Simulation summary

Crystal	Space group	System	Method	Remark	Result
hydroxylated monoclinic HfO2(-111), with 2.3 terminal OH, 2.3 bridging OH and 2.3 H2O per nm²	-	O atom (bonded to O and 2 Hf of the surface) of adsorbed atomic O, coverage 0.76 per nm²	r2SCAN ΔSCF on r2SCAN+rVV10 geometries	its lab check passed, but had no case like this	O 1s CLS in the initial-state approximation, relative to the substrate peak 2.07 eV
adsorbate-free Ge(100) with buckled Ge-Ge dimers in a p(2×2) arrangement	-	O atom (bonded to 2 O) of intact adsorbed O3, coverage 0.78 per nm²	r2SCAN ΔSCF on r2SCAN+rVV10 geometries	not checked against measurements; at best metastable, as a reacted form is lower	initial-state part of the O 1s shift (relative to O bonded to 2 O in gaseous O3) -5.29 eV
amorphous InGaZn4O7 with an amorphous Al2O3 overlayer	-	O atom (bonded to 3 Zn at 2.00 to 2.07 Å and 1 In at 2.17 Å; 6.0 Å from the defect's centre; 6.9 Å into the amorphous InGaZn4O7 from the interface) at N on O's site with added H (charge +3; spin moment 1 μB; 5.8 Å into the amorphous InGaZn4O7 from the interface) in a stack	PBEsol ΔSCF on HSE06 geometries	atoms' shifts narrowly missed their lab check; one small model of the interface; includes a wider rearrangement of the stack; atoms move off their sites	ΔEB^initial(O 1s) vs. the same atom without the defect 0.60 eV; core-hole screening contribution to the O 1s shift with respect to the same atom in the absence of the defect -0.05 eV
amorphous InGaZnO4 with an amorphous Al2O3 overlayer	-	O atom (bonded to 3 Al at 1.72 to 1.93 Å; 2.9 Å from the defect's centre; 2.9 Å into the amorphous Al2O3 from the interface) at an O vacancy with 2 N in place of 2 O beside it (charge +3; spin moment 1 μB; 0.5 Å into the amorphous Al2O3 from the interface) in a stack	PBEsol ΔSCF on HSE06 geometries	atoms' shifts narrowly missed their lab check; one small model of the interface; includes a wider rearrangement of the stack; an unsure alignment; atoms move off their sites	ΔEB^initial(O 1s) vs. the same atom without the defect 0.44 eV; core-hole screening contribution to the O 1s shift with respect to the same atom in the absence of the defect -0.08 eV
bare Ru(0001) slab	-	O atom (bonded to C and Si) of intact adsorbed (3-aminopropyl)triethoxysilane, coverage 0.63 per nm²	r2SCAN ΔSCF on r2SCAN+rVV10 geometries	not checked against measurements	initial-state part of the O 1s shift (relative to O bonded to C and Si in gaseous APTES, after adding the adsorbate-free surface's work function) 2.55 eV
bare hexagonal La2O3(0001) surface	-	O atom (bonded to C, and to 2 La of the surface) of intact adsorbed HCOOH, coverage 0.83 per nm²	r2SCAN ΔSCF on r2SCAN+rVV10 geometries	not checked against measurements; at best metastable, as a reacted form is lower; a bond of the surface opens	initial-state term of ΔEB(O 1s) relative to O attached to C in HCOOH gas -1.40 eV
hydroxylated (0001) surface of α-Al2O3 with a bridging OH density of 15.3 nm⁻²	-	O atom (in a molecule with no bond to the surface; bonded to C; accepting 2 H bonds from O) of intact adsorbed butanal, coverage 0.73 per nm²	r2SCAN ΔSCF on r2SCAN+rVV10 geometries	-	O 1s CLS in the initial-state approximation, relative to the substrate peak 2.16 eV
amorphous SiO2 with 4.1 Si-CH3 groups/nm²	-	O atom (in a molecule with no bond to the surface; bonded to C and Si; one of 3 alike) of intact adsorbed SiPh(OMe)3, coverage 0.69 per nm²	r2SCAN ΔSCF on r2SCAN+rVV10 geometries	not checked against measurements; one small patch, and a learned potential made the glass	initial-state part of the O 1s shift (relative to O bonded to C and Si in gaseous SiPh(OMe)3) -0.07 eV
hydroxylated (0001) surface of wurtzite ZnO with 5.6 bridging OH groups per nm²	-	surface O atom (bonded to H and 2 Zn; donating an H bond to O; 0.1 Å above the adsorbate-free surface's top heavy atom) beside the adsorbed product of the step O-H* + Ga(NMe2)3 → O-Ga(NMe2)2* + HNMe2, coverage 0.92 per nm²	r2SCAN ΔSCF on r2SCAN+rVV10 geometries	its lab check passed, but had no case like this; the slab has an unscreened polarization field; the slab's own field lowers the top's lines by roughly 0.2 eV against the substrate's; the product may have lower forms	O 1s CLS in the initial-state approximation, relative to the substrate peak -0.58 eV
clean Cu2O(111)	-	O atom (in C11H19O2; bonded to C, and to Cu of the surface; one of 2 alike) of reacted 2,2,6,6-tetramethyl-3,5-heptanedione (enol) (split into C11H19O2 (on Cu) and H (on O)), coverage 0.81 per nm²	r2SCAN ΔSCF on r2SCAN+rVV10 geometries	its lab check passed, but had no case like this; another termination may be more stable; the surface is metastable, as it has a lower form; includes a rearrangement of the slab; other products may be lower	O 1s CLS in the initial-state approximation, relative to the substrate peak 0.04 eV
bare cubic TaN(100), distorted	-	O atom (bonded to C and Si, and to Ta of the surface) of intact adsorbed SiMe3(OMe), coverage 0.65 per nm²	r2SCAN ΔSCF on r2SCAN+rVV10 geometries	not checked against measurements; the thin slab distorts; the surface is metastable, as it has a lower form; the slab is probably too thin, so it may be 0.4 eV off; at best metastable, as a reacted form is lower	initial-state part of the O 1s shift (relative to O bonded to C and Si in gaseous SiMe3(OMe), after adding the adsorbate-free surface's work function) 2.24 eV
hafnium zirconate	Pc	complex formed by Hf-site La and Hf-site Y, polar orthorhombic phase, Hf and Zr in alternate (001) planes, charge 0, atom: O with 1 O at 1.49 Å, 1 Zr at 2.15 Å, 1 Y at 2.25 Å and 1 La at 2.49 Å, 2.3 Å from the defect	r2SCAN ΔSCF	such values missed their lab check	initial-state O 1s binding-energy shift with respect to the corresponding site in the pristine crystal 3.03 eV
amorphous Al2O3 with an amorphous ZrO2 overlayer	-	O atom (bonded to 2 Zr at 1.94 to 1.96 Å with an angle of 164°; 2.5 Å from the defect's centre; 3.3 Å into the amorphous ZrO2 from the interface) at an O vacancy (charge +1; spin moment 1 μB; 5.7 Å into the amorphous ZrO2 from the interface) in a stack	PBEsol ΔSCF on HSE06 geometries	atoms' shifts narrowly missed their lab check; one small model of the interface	ΔEB^initial(O 1s) vs. the same atom without the defect 0.34 eV; core-hole screening contribution to the O 1s shift with respect to the same atom in the absence of the defect -0.07 eV
bare β-Si3N4(0001)	-	O atom (in CHO; bonded to C, and to Si of the surface) of reacted HCOOH (split into OH (on Si) and CHO (on N and Si)), coverage 0.67 per nm²	r2SCAN ΔSCF on r2SCAN+rVV10 geometries	not checked against measurements; the surface is metastable, as it has a lower form; other products may be lower	initial-state term of ΔEB(O 1s) relative to O attached to C in HCOOH gas 2.35 eV
amorphous Al2O3 with an amorphous HfO2 overlayer	-	O atom (bonded to 4 Hf at 2.06 to 2.51 Å; 2.6 Å from the defect's centre; 4.3 Å into the amorphous HfO2 from the interface) at an O vacancy (charge -2; spin moment 2 μB; 5.1 Å into the amorphous HfO2 from the interface) in a stack	PBEsol ΔSCF on HSE06 geometries	atoms' shifts narrowly missed their lab check; one small model of the interface; includes a wider rearrangement of the stack	ΔEB^initial(O 1s) vs. the same atom without the defect -0.14 eV; core-hole screening contribution to the O 1s shift with respect to the same atom in the absence of the defect -0.12 eV
Si(100)-(2×1), with one OH and one H on each dimer, and every OH on the same side of the row	-	O atom (in C3HCoNO4; bonded to N, and to Si of the surface) of reacted Co(CO)3(NO) (turned into C3HCoNO4 (with H from the slab, on Si)), coverage 0.85 per nm²	r2SCAN ΔSCF on r2SCAN+rVV10 geometries	not checked against measurements; the surface is metastable, as it has a lower form; other products may be lower	initial-state term of ΔEB(O 1s) relative to O attached to N in Co(CO)3(NO) gas -2.50 eV